Calculated properties

- am-InGaZnO4, Zn atom (bonded to 4 O; 3.89 Å from the defect) at an O vacancy holding two H (charge 0; as two H on metals; the missing O was bonded to 2 Ga and 1 Zn; nearest metals Ga at 1.7 Å, Ga at 1.9 Å, Zn at 2.0 Å, Zn at 3.8 Å and In at 3.9 Å): r²SCAN (remark: not checked against measurements; a learned potential made the glass; with the core hole its sign may differ) initial-state zinc 1s core-electron binding energy minus its mean value in the film without defects -0.14 eV, initial-state zinc 1s core-electron binding energy minus that of the same atom without the defect -0.01 eV